Computed values

Task: estimate the r²SCAN result for orthorhombic ScY$_{3}$Sb$_{3}$Te (space group Amm2).
Answer: formation energy -1.4 eV atom⁻¹

Q: What does r2SCAN+rVV10 give for monoclinic MnAsS$_{4}$ (space group C2/m)?
A: The formation energy is -0.5 eV atom⁻¹.